Q: What does HSE06 give for Rb2ZrCl4Br2 (C2/m) (remark: doubtful)?
A: The hole mass (harmonic mean over directions) is 2.832 m_e.

Q: What does PBEsol give for InSc₂Y₃N₆ (Cmmm)?
A: The hole mass (harmonic mean over directions) is 0.412 m_e.

Q: What does MS2 give for Mg2AgGaSe4 (I-42m) (remark: doubtful)?
A: The hole mass (harmonic mean over directions) is 1.919 m_e.

Task: estimate the N12-SX result for SbAlTe₃ (P-1) (remark: doubtful).
Answer: hole mass (harmonic mean over directions) 0.553 m_e

Task: estimate the r2SCAN result for BaSr4O5 (C2/m) (remark: doubtful).
Answer: hole mass (harmonic mean over directions) 1.512 m_e

Q: What does r2SCAN+rVV10 give for LiCsSeO₄ (F-43m) (remark: doubtful)?
A: The hole mass (harmonic mean over directions) is 2.700 m_e.

Q: What does r2SCAN give for Sn₂RbKO₃ (R-3m)?
A: The hole mass (harmonic mean over directions) is 0.229 m_e.

Task: estimate the LDA result for AlCsTe₂ (C2/c).
Answer: hole mass (harmonic mean over directions) 0.972 m_e

Q: What does HSE06+D3 give for AlGaS₂Se (Cmc2₁)?
A: The hole mass (harmonic mean over directions) is 0.885 m_e.

Task: estimate the HSE06+D3(BJ) result for Ca₃SrS₂Cl₄ (Pm).
Answer: hole mass (harmonic mean over directions) 0.987 m_e, shear modulus (Hill average) 16.05 GPa, Young's modulus (Hill average) 40.64 GPa, highest zone-centre vibration of the computed cell 288.7 cm⁻¹, energy of mixing from Ca2SCl2 and Sr2SCl2 in the R-3m structure 6.313 meV/atom and Poisson's ratio (Hill average) 0.266

Q: What does LDA give for Tl5BiTe4 (C2/m) (remark: doubtful: the gap is so narrow that the bands may be inverted)?
A: The hole mass (harmonic mean over directions) is 0.266 m_e.

Q: What does r2SCAN give for Cd4HfSn3O12 (P-1)?
A: The hole mass (harmonic mean over directions) is 2.252 m_e and the energy of mixing from CdSnO3 and CdHfO3 in the Pnma structure is -2.996 meV/atom.

Q: What does r2SCAN give for CdNa₂GeO₄ (I-4)?
A: The hole mass (harmonic mean over directions) is 2.926 m_e, the shear modulus (Hill average) is 21.37 GPa, the Young's modulus (Hill average) is 58.22 GPa, the elastic constant C11 is 103.3 GPa and the elastic constant C12 is 51.84 GPa.

Q: What does HSE06 give for Pb₃Se₂S (Cmcm) (remark: doubtful: the gap is so narrow that the bands may be inverted)?
A: The hole mass (harmonic mean over directions) is 0.071 m_e.

Task: estimate the HLE16 result for Sr₂CsO₆I (R3) (remark: doubtful).
Answer: hole mass (harmonic mean over directions) 7.303 m_e

Task: estimate the vdW-DF-C09 result for Tl₄Ca₄S₄Br₃Cl (R3m).
Answer: hole mass (harmonic mean over directions) 0.553 m_e

Q: What does PBEsol give for Rb₂TeSeS₄ (P1) (remark: doubtful)?
A: The hole mass (harmonic mean over directions) is 1.249 m_e.

Task: estimate the r2SCAN result for Zr4Rh4SbAs3 (P-43m).
Answer: hole mass (harmonic mean over directions) 0.348 m_e, shear modulus (Hill average) 64.91 GPa, Young's modulus (Hill average) 171.0 GPa, energy of mixing from ZrRhSb and ZrRhAs in the F-43m structure 18.12 meV/atom, Poisson's ratio (Hill average) 0.318 and longitudinal speed of sound in a polycrystal 5.484 km/s

Task: estimate the MVS result for AgBC₄P₃N (R3m).
Answer: hole mass (harmonic mean over directions) 1.597 m_e

Task: estimate the r2SCAN+D4 result for Cd₂ZnMg₂O₅ (Cm) (remark: doubtful).
Answer: hole mass (harmonic mean over directions) 0.840 m_e

Q: What does LAK give for LiNa₃B₄C₄ (P-6m2)?
A: The hole mass (harmonic mean over directions) is 0.353 m_e.

Task: estimate the mTASK result for half-Heusler PdZrGe.
Answer: hole mass (harmonic mean over directions) 0.404 m_e

Task: estimate the r2SCAN result for Cs6BiSbTe6 (R3m).
Answer: hole mass (harmonic mean over directions) 1.299 m_e and energy of mixing from Cs3SbTe3 and Cs3BiTe3 in the R3m structure 0.534 meV/atom

Task: estimate the rev-vdW-DF2 result for Al₂GaIn₃N₆ (C2).
Answer: hole mass (harmonic mean over directions) 0.343 m_e

Q: What does PBEsol+D3(BJ) give for AgBO₂ (C2/c)?
A: The hole mass (harmonic mean over directions) is 1.709 m_e.

Task: estimate the r2SCAN result for HgCd₂Mg₂SeTe₄ (Cm).
Answer: hole mass (harmonic mean over directions) 0.287 m_e, shear modulus (Hill average) 13.94 GPa, Young's modulus (Hill average) 37.49 GPa, energy of mixing from Cd4HgSeTe4 and Mg4HgSeTe4 in the Imm2 structure 1.618 meV/atom, Poisson's ratio (Hill average) 0.345 and longitudinal speed of sound in a polycrystal 3.336 km/s

Task: estimate the MS-B86bl result for Cd₂BaCs₂S₄ (C2/m) (remark: doubtful).
Answer: hole mass (harmonic mean over directions) 1.207 m_e

Task: estimate the r2SCAN+D3(BJ)+SOC result for Hg₃SnSe₄ (Pmn2₁) (remark: doubtful).
Answer: hole mass (harmonic mean over directions) 0.766 m_e

Q: What does rVV10 give for a 2D slab of SbSeCl (R-3m) (thickness 1 layer)?
A: The hole mass (harmonic mean over directions) is 1.004 m_e.

Q: What does PBEsol give for GaFrSSe (P-1)?
A: The hole mass (harmonic mean over directions) is 1.325 m_e, the shear modulus (Hill average) is 7.04 GPa, the Young's modulus (Hill average) is 18.31 GPa, the Poisson's ratio (Hill average) is 0.300 and the longitudinal speed of sound in a polycrystal is 2.190 km/s.

Task: estimate the EV93 result for TiP₂S₆ (R3).
Answer: hole mass (harmonic mean over directions) 1.421 m_e

Task: estimate the vdW-DF3-opt1 result for SrCaHgP2 (Cmc21).
Answer: hole mass (harmonic mean over directions) 0.199 m_e